Simulation summary

At the PBE+D3(BJ) level, WSSe (Cm) shows a mean separation ⟨d⟩ between tungsten and its 6 closest neighbors of 2.472 Å.
According to r²SCAN+D3(BJ), Nb2MoWS4Se4 (Pm) has a mean separation ⟨d⟩ between tungsten and its 6 closest neighbors of 2.514 Å and a mean separation ⟨d⟩ between molybdenum and its 6 closest neighbors of 2.446 Å.